Calculated properties

thermal ScCl3–SiH3Cl ALD of ScSi onto a ScSi(010) slab terminated by both Sc and Si (axes c < a < b), doses: 10 Pa for 2 s then 100 Pa for 10 s, with 5 s purges; a mean-field microkinetic model on r²SCAN+rVV10//rev-vdW-DF2 (worse than guessing on published processes) (remark: this model missed its lab check; the model has no silicide that is richer in Si; saturation is unsure, as dense layers rebuild the surface; no growth of ScSi; that may be false, as this functional puts deposition too far uphill); net Sc growth per cycle (100 °C) 0.00 atoms/nm²; net Si growth per cycle (100 °C) 0.00 atoms/nm²; net Sc growth per cycle (200 °C) 0.00 atoms/nm²; net Si growth per cycle (200 °C) 0.00 atoms/nm²; net Sc growth per cycle (300 °C) 0.00 atoms/nm²; net Si growth per cycle (300 °C) 0.00 atoms/nm²